Simulation summary

HSE06-D3(BJ) gives the band of the O-H stretch of OH bonded to Si (one mode per cell) at the reacting site after the step O-HfCl3* + H2 → O-HfHCl2* + HCl (earlier: HfCl4 binds at O-H and loses Cl as HCl) on (101)-oriented alpha-cristobalite SiO2 with 4.9 Q3 Si-OH surface sites per nm² (supercell cross-section 1.6 nm²) (remark: such values missed their lab check in r2SCAN+rVV10; the product may have lower forms) an ω_harm of 3862 cm^-1.
r2SCAN+rVV10 predicts that the band of the antisymmetric N-C stretch of CH3 bonded to N (3 modes per cell) at the reacting site after the step N-H* + Hf(NMe2)4 → N-Hf(NMe2)3* + HNMe2 on NH2/NH-terminated β-Si3N4(10-10) (4.5 NH2 nm⁻², 4.5 NH nm⁻²) (supercell cross-section 1.3 nm²) (remark: such values missed their lab check in r2SCAN+rVV10; the product may have lower forms) has an intensity-weighted band center in the harmonic approximation of 1175 cm^-1 and a harmonic frequency with H replaced by D of 1170 cm^-1.
r2SCAN+rVV10 predicts that a loss peak (mostly the umbrella of CH3 bonded to C) in the infrared difference spectrum (after less before, reacting groups only, field normal to the surface, 20 cm-1 line width) of the step O-H* + O-SiH2(NHtBu)* → (O)2SiH2* + tBuNH2 (earlier: SiH2(NHtBu)2 binds at O-H and loses NHtBu as tBuNH2) on amorphous InGaZnO4 surface carrying 6.9 × 10¹⁴ OH/cm² (supercell cross-section 1.2 nm²) (remark: such values missed their lab check in r2SCAN+rVV10; one small patch, and a learned potential made the glass; the product may have lower forms) has an ω_harm of 1382 cm^-1.